crystal & symmetry & functional & lowest optical phonon at the zone centre (negative if imaginary) [cm⁻¹] \\
\hline
Hf3ZrRh2 & P4/mmm & PET-OMAD-S (machine-learned potential) & 61.74 \\
Ti3TaIn2C2 & P3m1 & PBEsol & 66.79 \\